* tetragonal BaCuSi (P4/nmm): GGA-PBEsol N(E) within ~0.2 eV of E$_F$ 0.553 states/eV per atom, shear modulus (VRH average) 13.71 GPa, Hill-averaged Young's modulus 33.64 GPa, elastic stiffness c11 89.65 GPa, elastic stiffness c12 0.70 GPa, elastic stiffness c13 9.19 GPa
* CaCuAl, film, in (100) orientation,, film thickness ~14 Å, plane indexed on the ordered lattice: HSE06 hybrid DFT N(E) within ~0.2 eV of E$_F$ 0.339 states/eV per atom
* CeTeCl, film, in (001) orientation,, thickness ~8 Å, Se replacing the outermost Te atoms: TASK N(E) within ~0.2 eV of E$_F$ 1.810 states/eV per atom, degree of spin polarisation around E$_F$ 100 %, maximum local spin moment 1.042 μ_B
* Ti5In (Cmmm): OFR2 N(E) within ~0.2 eV of E$_F$ 1.341 states/eV per atom